DFT results

- monoclinic hafnium(IV) oxide, defect pair of interstitial nitrogen and zirconium at the hafnium position, charge -1, at a 3-fold site of O, C1 symmetry, local vibrational mode: the only one, mainly a stretch of O-N: HSE06 at r2SCAN's lattice (remark: its lab check passed, but had no case like this) harmonic vibrational wavenumber 931 1/cm
- α-quartz silicon(IV) oxide (P3₂21), defect pair of interstitial hydrogen and a silicon vacancy defect, charge +1, C1 symmetry, local vibrational mode: the 3rd highest of 3 found about its light atoms, in a phonon gap: r²SCAN (remark: its lab check passed, but had no case like this; further local modes may be missing; may depend on the cell's size and k-points) harmonic vibrational wavenumber 972 1/cm, harmonic wavenumber with deuterium substituted for the hydrogen atom of the defect 954 1/cm
- hydroxyl-covered (0001) face of alpha-Al₂O₃ with 15.3 bridged OH groups/nm², band of the rock of CH3 bonded to Si (the 2nd highest in wavenumber of 3 such; 2 modes per cell) at the reacting site after the step O-H* + SiMe3(NMe2) → O-SiMe3* + HNMe2, lateral cell size 1.4 nm²: PBEsol (remark: such values missed their lab check in r2SCAN+rVV10; the product may have lower forms) intensity-weighted centroid of the harmonic frequencies 725 1/cm
- gaseous AlFBr⁺, singlet, cation of: bromofluoroaluminium: ωB97X-D3(BJ) harmonic normal-mode frequency no. 1 of 4 counted from the lowest 159 1/cm, harmonic normal-mode frequency no. 2 of 4 counted from the lowest 160 1/cm, harmonic normal-mode frequency no. 3 of 4 counted from the lowest 422 1/cm, harmonic normal-mode frequency no. 4 of 4 counted from the lowest 1023 1/cm